DFT results

## gas-phase dissociative electron attachment e⁻ + BCl2(acac) → BCl(acac) + Cl⁻, acac: acetylacetonato
r2SCAN-D4//ωB97X-D3(BJ) results
remark: not checked against measurements
thermochemical reaction threshold ΔE(0 K): -0.28 eV

## NH₃-assisted Ga-P hydrolysis step in aqueous etching of GaP (modeled by the Ga(OH)₂(H₂O)-PH₂ cluster), 3 further explicit waters, etchant at 1 mol/L, hydrolysis
LC-ωPBE-D3(BJ)/SMD//B3LYP-D4 results
remark: this method missed its lab check; in ωB97M-V/SMD it lies below a neighboring minimum, so is no barrier from that side; includes the metal's uptake of water; the metal may hold too few waters
ΔG_TS2 (Ga-P breaking + H transfer, T = 25 °C, relative to the free reactants): 0.2 kJ/mol

## a-Si₃N₄ slab terminated by NH₂ (4.3 nm⁻²) and NH (4.3 nm⁻²), reaction [CHO2]* + HfCl4 → Cl* + [CHO2]HfCl3 at a full inhibitor layer of HCOOH (bound by HCOOH + NH2* → CHO2* + NH3; 4.3 per nm²), 1.16 nm² cell, gas at 10 Pa
transition-state theory on optB88-vdW//r2SCAN+rVV10 results
remark: not checked against measurements; its edge-sharing tetrahedra may be unusually reactive; one patch of a glass that a learned potential made; the slab has a lower form; with estimated vibrations
log10(net TOF / s⁻¹) at 150 °C, without competing reactions: -13.3
log10(net TOF / s⁻¹) at 250 °C, without competing reactions: -8.5
log10(net TOF / s⁻¹) at 350 °C, without competing reactions: -5.7

## Ni₅Al₃ in Cmmm, native Al interstitial, with the a axis shorter than b
RPBE + transition-state theory with r2SCAN vibrations results
remark: the same calculation in r2SCAN missed its lab check on diffusion in compounds; its lowest form is Al on Ni's site plus Ni interstitial; a lower path may exist
lg D of the migrating defect in the [001] direction (c axis), D in cm² s⁻¹, 300 °C: -13.3

## gas-phase dissociative ionization e⁻ + Al(O)Me → AlMe + O⁺ + 2 e⁻
CCSD(T)//ωB97X-D3(BJ) results
remark: not checked against measurements
thermochemical reaction threshold ΔE(0 K): 18.70 eV

## ZnTe in F-43m, I at the Te position
HSE06 results
remark: this method missed its lab check
highest stable defect charge state: 1 e
lower limit of the stable charge states: -1 e

## two-HF pathway for Si–N cleavage of the silicon nitride model cluster Si(NH₂)₃-N(SiH₃)₂ in water, 3 further explicit waters, etchant at 1 mol/L, its parts already together, associative path
ωB97M-V/SMD//B3LYP-D4 results
remark: this method missed its lab check
ΔG of the reactant complex vs. separated reactants (25 °C): -8.4 kJ/mol
G(TS1) − G(separated reactants) for Si–F formation at 25 °C: -4.2 kJ/mol
relative Gibbs energy of intermediate 1 (adduct, 25 °C, separated reactants = 0): -41.1 kJ/mol
ΔG‡ of TS2 (2 H transfers) measured from the separated reactants at 25 °C: -27.7 kJ/mol
Gibbs energy ΔG of the 2nd intermediate (addition complex) relative to the infinitely separated reactants at 25 °C: -60.5 kJ/mol
free-energy change at 25 °C on going from the isolated reactants to the third transition state (formation of the Si-F bond): -56.1 kJ/mol

## anatase TiO2 in I41/amd, Sb on Ti's site, in its lowest form at each charge
DD-r2SCAN results
remark: not checked against measurements
Ω_rel for q = +1 with EF at the valence-band maximum: 5.3 Å³
charge-state +1 relaxation volume, Fermi level pinned to the conduction band edge: 5.1 Å³
dΔE_f/dε for (001) in-plane biaxial strain (positive in tension), q = +1, εF = 0 at the VBM: -24 meV/%
strain derivative of the defect formation energy under uniaxial tension along [100], charge state +1, Fermi level at the VBM: -9 meV/%

## gaseous di-sec-butylamine (HNsBu2), C atom (bonded to 3 H and C; the 3rd highest in binding energy of 3 such; one of 2 alike), isolated molecule
r2SCAN on r2SCAN+rVV10 geometries results
Bader charge on C in the ground state: 0.06 e
atoms-in-molecules (AIM) charge on C with the core vacancy present and its charge counted: -1.08 e
full span of initial-state C 1s XPS shifts within the set of like atoms (highest − lowest): 0.15 eV

## a-InGaZnO (In:Ga:Zn = 2:1:2), In atom (with a share of the trapped electrons; neighbours O at 2.16, 2.17, 2.20 and 2.25 Å; H at 2.32 Å; nearest metal In at 2.88 Å; 2.04 Å from the defect) at an O vacancy holding one H (charge -1; as H on metal; the missing O was bonded to 2 In, 1 Ga and 1 Zn; nearest metals Zn at 1.9 Å, In at 2.0 Å, In at 2.5 Å, Ga at 2.6 Å and Zn at 3.2 Å)
LAK ΔSCF on r2SCAN geometries results
remark: not checked against measurements; a learned potential made the glass; metals trap two of the electrons, and in HSE06 such forms are almost never as stable as charge +1; without the cell's charged background, about 0.2 eV higher per unit of positive charge
In 3d BE shift vs. mean In BE of the defect-free film: -0.04 eV

## diamond cubic Si in Fd-3m, B on Si's site next to interstitial Cr, charge +1, spin 2, about Cs symmetry, nucleus: Si with 4 Si at 2.35 to 2.46 Å and 1 Cr at 2.47 Å, 2.47 Å from the atom with the most spin, mean of 2 alike
PBEsol on HSE06 geometries results
remark: the isotropic part lacks core polarization
Fermi-contact hyperfine coupling a for silicon-29: 5.57 MHz
anisotropic ²⁹Si hyperfine constant b (A∥ = a + 2b): -1.43 MHz

## the reaction CH2C* + O* → CHC* + OH* on Co(0001)
rev-vdW-DF2 results
remark: not checked against measurements
ΔE_rxn (species adsorbed separately): 0.10 eV

## alpha-quartz SiO₂, B–vacancy complex (B_{Si}–Va_{O}), net spin 1 μB at charge 0 and 0 μB at charge -1
r²SCAN results
remark: the pair isn't bound at some charges; one vibration describes it poorly; such values missed their lab check
electron–phonon coupling strength (Huang–Rhys factor) in charge state 0, from the geometry of charge state -1: 120
energy of the effective phonon mode at charge 0, 1D configuration coordinate for the 0/-1 transition: 22 meV
electron–phonon coupling strength (Huang–Rhys factor) in charge state -1, from the geometry of charge state 0: 47
energy of the effective phonon mode at charge -1, 1D configuration coordinate for the 0/-1 transition: 30 meV
emission FWHM at 0 K for hole capture in charge state -1: 0.62 eV

## interstitial H in amorphous In-Ga-Zn oxide (In:Ga:Zn = 1:3:2), charge +1, as a hydroxyl whose O is bonded to Ga at 1.89 Å, Zn at 2.10 Å, with the next O 2.72 Å from H
r²SCAN results
remark: a learned potential made the glass; this method's wavenumbers just missed their lab check
harmonic O–H stretch wavenumber: 3692 cm⁻¹
O-H bond length: 0.970 Å
Bader charge on H: 0.59 e

## W (110), bare, reaction [C5H4N]* + Ru(tmm)(CO)3 → [C5H4N]Ru(tmm)(CO)2* + CO (Ru(tmm)(CO)3 = tricarbonyl(trimethylenemethane)ruthenium) at a full inhibitor layer of pyridine (bound by pyridine → C5H4N* + ½ H2; 4.7 per nm²), less one molecule per cell,, 1.48 nm² cell, gas at 10 Pa
transition-state theory on r2SCAN+rVV10 results
remark: not checked against measurements; a structure isn't fully relaxed; an upper limit; from a constrained structure, not a true saddle; the final products' energy is unknown; the true top may be higher; with estimated vibrations
log10(net TOF / s⁻¹) at 150 °C, without competing reactions: -6.4
log10(net TOF / s⁻¹) at 250 °C, without competing reactions: -5.8
log10(net TOF / s⁻¹) at 350 °C, without competing reactions: -5.3

## polar orthorhombic (Pca21) ZrO2 with Gd on 6.25% of the cation sites, Ga on 6.25% of the cation sites and compensating vacancies on 3.12% of the O sites, stress-free, one quasi-random Zr28Gd2Ga2O62 cell, single domain, axis 1 the long one and 3 along the polarization as counted from fluorite
r2SCAN+rVV10 results
remark: not checked against measurements; uncertain, as one strain is very soft; functionals disagree widely
d33 piezoelectric coefficient: 2.4 pm/V

## Al-terminated Al₃Ta(110) with one Al atom in the surface plane replaced by Cl, Cl relaxes off the site
r2SCAN+rVV10 on rescaled rev-vdW-DF2 geometries results
remark: the same calculation in rev-vdW-DF2 missed its lab check on pure metals
ΔE for host + HCl(g) → host with Cl replacing one Al + ½ H₂(g) + Al(s): -0.11 eV
energy change on moving the impurity to this site from an equivalent site 5.3 Å below the surface: -4.30 eV

## a-InGaZnO (In:Ga:Zn = 2:2:1), O atom (of a hydroxyl; neighbours Zn at 2.10 Å (which has 5 O), In at 2.23 Å (5 O), Ga at 2.30 Å (4 O); H at 0.970 Å; 0.97 Å from the defect) at interstitial H (charge -1; as a hydroxyl; nearest metals Zn at 2.5 Å, Ga at 2.5 Å, In at 2.7 Å, Ga at 2.8 Å and Ga at 2.8 Å)
HSE06 ΔSCF on r2SCAN geometries results
remark: a learned potential made the glass; metals trap two of the electrons, and in HSE06 such forms are almost never as stable as charge +1; without the cell's charged background, about 0.2 eV higher per unit of positive charge
O 1s BE shift vs. mean O BE of the defect-free film: 1.10 eV

## gas-phase dissociation GeCl3(dmae) → GeCl3 + dmae, dmae: 2-dimethylaminoethoxo
ωB97M-V//ωB97X-D3(BJ) results
remark: not checked against measurements
bond cleavage energy at 0 K: 3.77 eV

## amorphous In-Ga-O with In:Ga = 3:1, In atom (bonded to 5 O at 2.05 to 2.14 Å), defect-free, quenched sample 1
r2SCAN with semicore states results
remark: such values missed their lab check, which had only other elements; a learned potential made the glass
¹¹⁵In nuclear quadrupole coupling constant (C_Q): -69 MHz

## B in hcp Ru at the symmetric tilt grain boundary with boundary plane (10-12) and rotation axis [1-210], one solute atom per 0.69 nm²
RPBE results
remark: only its sign in r2SCAN was checked against measurements
Rice-Wang change in work of separation per solute atom, solute at its most stable site on either fracture surface (negative if embrittling): -0.92 eV

## otherwise bare Ge₀.₈₇₅Sn₀.₁₂₅(001)-2×1 surface, biaxially strained by −1.9% to match the in-plane lattice of Ge, reaction H* + H* → H2(g) (recombinative desorption) at the two atoms of one dimer (Ge-H and Ge-H), 2.56 nm² cell
RPBE//r2SCAN+rVV10 results
remark: not checked against measurements; one random arrangement of the alloy; other bonds change too; the surface rearranged as it relaxed
reaction energy with products at infinite separation: 0.64 eV
reaction energy, final state = products on the surface before desorption: 0.67 eV
ΔE_des of the gaseous product: -0.03 eV

## a-InGaZnO (In:Ga:Zn = 3:1:2), In atom (neighbours O at 2.08, 2.09, 2.12, 2.19 and 2.33 Å; nearest metal Ga at 3.15 Å; 2.22 Å from the defect) at an O vacancy (charge +1; the missing O was bonded to 4 In; nearest metals In at 1.9 Å, In at 2.2 Å, In at 2.3 Å, In at 2.4 Å and Ga at 3.4 Å)
r²SCAN results
remark: a learned potential made the glass; it may ionize in a larger cell
spin-up minus spin-down s-electron count in the atomic PAW sphere: 0.003 electrons
l = 1 projected spin population in the atom's PAW augmentation sphere: 0.001 electrons
d-orbital spin population in the atom's PAW sphere: 0.002 electrons

## one Co atom on free-standing monolayer 1H-MoSe2 with two neighbouring empty Se columns
RPBE on r2SCAN+rVV10 geometries results
remark: not checked against measurements; assumes that the spin changes freely; leaving the opening costs more
through-plane migration barrier across the sheet from the landing site: 1.44 eV
ΔE‡ for passage through the sheet from the most stable site: 1.56 eV